First-principles data

Q: What does MACE-MPA-0 (machine-learned potential) give for monoclinic YBiH2O4 [Pm]?
A: The lowest zone-centre optic mode frequency (negative when imaginary) is 40.40 cm⁻¹.

Task: estimate the GGA-PBE result for hexagonal CoTe [P6_3/mmc] (-0.75% isotropic strain within the (0001) plane).
Answer: lowest zone-centre optic mode frequency (negative when imaginary) 107.6 cm⁻¹

Q: What does GFN1-xTB (tight binding) give for PtS2 [P-3m1] (+3% uniaxial strain along [1-100], other dimensions held)?
A: The lowest zone-centre optic mode frequency (negative when imaginary) is -313.5 cm⁻¹.

Q: What does GGA-PBE give for cubic fluorite SnO2?
A: The lowest zone-centre optic mode frequency (negative when imaginary) is 293.2 cm⁻¹.

Task: estimate the GGA-PBEsol result for PbCdSSe [R3m] (at 2 GPa).
Answer: lowest zone-centre optic mode frequency (negative when imaginary) 70.54 cm⁻¹

Task: estimate the GGA-PBE result for argutite (GeO2) (+1% isotropic strain within the (100) plane).
Answer: lowest zone-centre optic mode frequency (negative when imaginary) 161.3 cm⁻¹

Q: What does PET-OMat-S (machine-learned potential) give for tetragonal K2RuMoO6 [P4/mmm]?
A: The lowest zone-centre optic mode frequency (negative when imaginary) is 106.3 cm⁻¹.

Q: What does r²SCAN give for marcasite-type RuSb2?
A: The lowest zone-centre optic mode frequency (negative when imaginary) is 93.51 cm⁻¹.

Task: estimate the PET-OMAD-S (machine-learned potential) result for rhombohedral Ge4S3Se [R-3m].
Answer: lowest zone-centre optic mode frequency (negative when imaginary) -88.27 cm⁻¹

Q: What does PET-MAD-S 1.6 (machine-learned potential) give for monoclinic Pb5CdTe6 [C2/m]?
A: The lowest zone-centre optic mode frequency (negative when imaginary) is 26.44 cm⁻¹.

Q: What does GGA-PBEsol give for cubic BaCl2 [Fm-3m] (+0.5% uniaxial strain along [001])?
A: The lowest zone-centre optic mode frequency (negative when imaginary) is 130.3 cm⁻¹ and the average high-frequency dielectric constant is 3.027.

Task: estimate the GGA-PBEsol result for hexagonal WC.
Answer: lowest zone-centre optic mode frequency (negative when imaginary) 591.4 cm⁻¹

Task: estimate the MACE-MPA-0 (machine-learned potential) result for hexagonal Ti3Ir3GeSi2 [P-6].
Answer: lowest zone-centre optic mode frequency (negative when imaginary) 68.08 cm⁻¹

Task: estimate the SevenNet-0 (machine-learned potential) result for AgNaO [P4/mmm].
Answer: lowest zone-centre optic mode frequency (negative when imaginary) 134.9 cm⁻¹

Q: What does GGA-PBE give for rhombohedral ScInN2 [R-3m] (-1% isotropic strain within the (0001) plane)?
A: The lowest zone-centre optic mode frequency (negative when imaginary) is 128.3 cm⁻¹ and the average high-frequency dielectric constant is 9.118.

Q: What does MACE-MPA-0 (machine-learned potential) give for orthorhombic TaNb3P4 [Pmm2]?
A: The lowest zone-centre optic mode frequency (negative when imaginary) is 81.78 cm⁻¹.